At the r2SCAN level, an O atom (bonded to 1 In and 2 Zn; 2.97 Å from the defect) at interstitial H (charge -1; as H on metal; nearest metals Zn at 1.6 Å, In at 2.0 Å, Ga at 2.9 Å, Ga at 3.1 Å and In at 3.3 Å) in amorphous InGaZnO4 of low density (5.24 g/cm³) (remark: such values missed their lab check; a learned potential made the glass; usually not the lowest form at this charge) shows a quadrupole coupling C_Q of ¹⁷O of 5.75 MHz and a field-gradient asymmetry η of 0.79.